Computed values

PtSSe (space group P3m1, no. 156), at 4 GPa by rVV10 (remark: without LO-TO splitting) → maximum zone-center phonon frequency (no LO-TO splitting) 311 cm^-1
B5N4As (space group Imm2, no. 44) by PET-OMat-S (machine-learned potential) (remark: without LO-TO splitting) → maximum zone-center phonon frequency (no LO-TO splitting) 1082 cm^-1